Computed values

| compound | symmetry | system | functional | ⟨ε⊥⟩ [%] |
|---|---|---|---|---|
| LaYCr2O6 | R3 | +2% uniaxial strain along [0001] | GGA-PBE | -0.170 |
| PtNiTe₂ | P3̄m1 | +0.75% axial strain in the [11̄00] direction | GGA-PBE | -0.309 |
| SrAu₅ | P6/mmm | -1.5% axial strain in the [0001] direction | GGA-PBE | 0.689 |
| h-boron nitride | - | -1.6% axial strain in the [0001] direction | rev-vdW-DF2 | -0.004 |